DFT results

At the optB86b-vdW on r2SCAN geometries level, lithium interstitial migration in Nb (space group Im$\bar{3}$m, #229) (remark: not checked against measurements) shows a solution energy at the highest saddle (against bulk Li) of 3.54 eV.
At the PBEsol on r2SCAN geometries level, lithium interstitial migration in W (space group Pm$\bar{3}$n, #223) (remark: not checked against measurements) shows a solution energy at the highest saddle (against bulk Li) of 5.56 eV.
According to optB86b-vdW on r2SCAN geometries, iridium interstitial migration in WSi$_2$ (space group I4/mmm, #139) (remark: not checked against measurements; may not be converged with the cell's size) has a solution energy at the highest saddle (against bulk Ir) of 7.57 eV.
At the optB86b-vdW on r2SCAN geometries level, nickel interstitial migration in Ta (space group P4$_2$/mnm, #136) (remark: not checked against measurements; a lower path may be missing) shows a solution energy at the highest saddle (against bulk Ni) of 2.34 eV.
At the RPBE on r2SCAN geometries level, rhenium interstitial migration in TaN (space group P$\bar{6}$2m, #189) (remark: not checked against measurements; may not be converged with the cell's size) shows a solution energy at the highest saddle (against bulk Re) of 11.16 eV.